DFT results

When iridium(001) bonded to hafnium silicate (100) (zircon structure) is calculated with r²SCAN+rVV10 (remark: this method failed a lab check: a work of adhesion's change between two substrates), the work of separation is 1.26 J/m², the work of adhesion (at most twice the metal's surface energy) is 1.26 J/m² and the contact angle is 130 degrees.

We ran r²SCAN+rVV10 with HSE06 band edges on a film of aluminum nitride (10-10) on Ce2N2Se(01-11) and found that its valence offset (film less substrate) is -1.94 eV and its conduction offset (film less substrate) is 1.83 eV.

When interstitial F at the C49-TiSi2(131)/Si(111) interface (1.3×10¹⁴ atoms/cm²) is calculated with HSE06 (remark: another sort of site lies lower; a lone dopant may differ; an idealized interface; the same calculation in r2SCAN failed its lab check), the electron barrier is 0.72 eV and the hole barrier is 0.43 eV.

When phosphorene monolayer/tungsten(110) is calculated with r²SCAN+rVV10 with HSE06 band edges (remark: the sheet didn't stay whole; this method failed a lab check: a barrier's change between two contacts, against spectra), the electron barrier is 0.573 eV and the hole barrier is 0.944 eV.

When CuZn(110) bonded to silicon carbide (10−10) (4H structure) is calculated with r²SCAN+rVV10 with HSE06 band edges, the electron barrier is 1.76 eV.

We ran r2SCAN on crystalline Zr3WN4 on a-HfO2, with 7 O/nm² at the interface (remark: a learned potential made the glass) and found that its work function of the parted electrode is 4.947 eV.

We ran r2SCAN on La3Sn7 on CdS(10-10) and found that its interface energy is -0.81 J/m².

We ran r2SCAN on a-Hf0.7Dy0.3O1.85 in contact with 4H-SiC (remark: a learned potential made the glass) and found that its insulator density is 8.797 g/cm³ and its insulator's optical permittivity is 4.014.